{"compound": "rock-salt magnesium monoxide", "system": "Pb-on-Mg substitution (PbMg), minimum-energy configuration at every charge state", "method": "r2SCAN", "remark": "not checked against measurements", "transition level above valence band (+2/+1) [eV]": 2.11, "pressure coefficient of the transition level's height above the valence band (+2/+1) [meV/GPa]": 15, "pressure coefficient of the transition level's depth below the conduction band (+2/+1) [meV/GPa]": 46}